Computed values

Formula, Symmetry, Case, Theory, Result
lead chloride, -, sheet, PBE, average nearest-neighbor distance ⟨d_NN⟩ 2.937 Å; thickness excluding van der Waals radii 2.999 Å; lattice constant a 4.375 Å; mean Cl-site bond distance (CN = 3) 2.937 Å
K4ZnCSe, "R3m, #160", -3% biaxial (0001) strain at constant perpendicular cell length, PBE, average nearest-neighbor distance ⟨d_NN⟩ 2.661 Å; minimum first-shell distance around K 2.834 Å; maximum first-shell bond length around potassium 4.031 Å
tungsten titanium rhenium sulfide W2TiReS8, "P3m1, #156", "uniaxially strained by +2% along [11-20], zero transverse strain", PBE+D3(BJ), average nearest-neighbor distance ⟨d_NN⟩ 2.403 Å; minimum first-shell distance around Ti 2.396 Å; maximum first-shell bond length around titanium 2.420 Å
ordered In0.8Al0.2P, "R3m, #160", keeping the In4AlAs5 lattice, r2SCAN, average nearest-neighbor distance ⟨d_NN⟩ 2.577 Å; mean P-site bond distance (CN = 4) 2.609 Å
zinc selenide, "P63mc, #186", keeping the ZnS lattice, PBEsol, average nearest-neighbor distance ⟨d_NN⟩ 2.318 Å; mean Se-site bond distance (CN = 4) 2.319 Å
ordered AlAs0.5Sb0.5, "P-4m2, #115", +3% biaxial (001) strain at constant perpendicular cell length, PBEsol, average nearest-neighbor distance ⟨d_NN⟩ 2.586 Å; minimum first-shell distance around Sb 2.676 Å; maximum first-shell bond length around antimony 2.676 Å
CaIn2Al2, Imm2, on the lattice of BaIn2Al2, PBEsol, average nearest-neighbor distance ⟨d_NN⟩ 2.892 Å; mean Ca-site bond distance (CN = 16) 3.673 Å
hcp zinc, -, "uniaxially strained by +2% along [0001], zero transverse strain", PBE, average nearest-neighbor distance ⟨d_NN⟩ 2.632 Å; minimum first-shell distance around Zn 2.632 Å; maximum first-shell bond length around zinc 3.020 Å
ordered Ge0.1Si0.9, "Imm2, #44", shear strain of +4.5% between the [100] and [001] directions, PBEsol, average nearest-neighbor distance ⟨d_NN⟩ 2.340 Å; minimum first-shell distance around Ge 2.366 Å; maximum first-shell bond length around germanium 2.411 Å
niobium diselenide, -, "sheet, uniaxial Δa/a_0 = +1%, with a the shortest lattice vector", PBE, average nearest-neighbor distance ⟨d_NN⟩ 2.614 Å; thickness excluding van der Waals radii 3.332 Å; minimum first-shell distance around Se 2.614 Å; maximum first-shell bond length around selenium 2.618 Å; transverse in-plane strain ε_trans -0.182 %
anti-Ruddlesden-Popper Sr4Sb2O, -, keeping the Sr4Bi2O lattice, r2SCAN, average nearest-neighbor distance ⟨d_NN⟩ 2.896 Å; mean Sb-site bond distance (CN = 9) 3.527 Å
BaPd2PAs, "P4mm, #99", shear strain of +1.5% between the [001] and [100] directions, PBEsol, average nearest-neighbor distance ⟨d_NN⟩ 2.623 Å; minimum first-shell distance around Ba 3.348 Å; maximum first-shell bond length around barium 3.651 Å